Simulation summary

Task: estimate the r2SCAN+U result for BaFe2TiO6 (P3m1).
Answer: calculated band gap 0.88 eV

Task: estimate the r²SCAN result for Fe2Si (diiron silicide) (P-3m1).
Answer: bulk modulus 242 GPa

Task: estimate the r²SCAN result for InMoO3 (P-1).
Answer: largest atomic moment 0.22 μB, magnetisation 0.00 T and lead of parallel spins over the best other order -3 meV per magnetic atom

Task: estimate the r²SCAN result for YFeSi (Pnma).
Answer: shear modulus 55 GPa and Young's modulus 138 GPa

Q: What does PBEsol+DMFT at 600 K give for rutile CrO2 (P42/mnm) (double counting: following, kelvin: 600)?
A: The magnetic ions' share of the states at the poorer edge of that gap is 0.00 %.

Q: What does r2SCAN+rVV10 give for the (11-22) surface of BaInBi (P3m1)?
A: The surface energy is 0.51 J/m².

Q: What does r²SCAN give for V3CrRu6Zn2 (P-3m1)?
A: The energy of formation is -0.27 eV per atom.

Q: What does r2SCAN+DMFT at 600 K with a fixed double counting give for Ti4Mn2SiC5 (P6_3/mmc) (double counting: fixed, bands: r2scan, kelvin: 600)?
A: The magnetic ions' share of the states at the poorer edge of the gap by DMFT, taken as 0 if there is no gap or a wide band sets it is 0.00 %.

Task: estimate the r²SCAN result for InNbWN4 (Imm2).
Answer: density 8.53 g/cm³, energy above competing phases 102 meV/atom, cohesive energy 5.67 eV/atom and states at Fermi level 0.20 per eV per atom

Q: What does r²SCAN give for LaMg2ScO5 (P2_1/c)?
A: The energy of formation is -3.34 eV per atom.

Q: What does r2SCAN+rVV10 give for MgBeTe2 (P3)?
A: The net moment is 0.00 μB per atom.

Q: What does r²SCAN give for YFeScCrN4 (P21/m)?
A: The largest atomic moment is 3.28 μB, the magnetisation is 0.00 T and the lead of parallel spins over the best other order is -208 meV per magnetic atom.

Task: estimate the r²SCAN result for CoGeS3 (I4_1/amd).
Answer: energy of formation -0.20 eV per atom

Task: estimate the r2SCAN+rVV10 result for a (10-1) slab of NbSe3 (niobium triselenide) (P2_1/m).
Answer: surface energy 0.20 J/m²

Task: estimate the r2SCAN+U result for FeMoO4 (ferrous molybdate) (P-42_1m).
Answer: density 5.49 g/cm³ and energy above competing phases 12 meV/atom
When FeMoO4 (β (MnMoO4 type, monoclinic), C2/m) is measured, the density is 4.368 g/cm³ (X-ray density).

Q: What does r2SCAN+U give for HgNiO2 (P6_3/mmc)?
A: The largest atomic moment is 1.69 μB, the magnetisation is 0.00 T and the lead of parallel spins over the best other order is -17.2 meV per magnetic atom.